Simulation summary

HSE06 gives an O vacancy near the interface of amorphous La2O3 on amorphous SiO2 (0.8 Å into the amorphous La2O3 from interface 2, at a site bonded to 3 La + 1 Si) (remark: one site in one model; the defect moves or rebonds away from this site; this method missed its lab check) an isotropic La-139 hyperfine coupling constant of the atom with the largest spin density, charge state +1 of 444.8 MHz.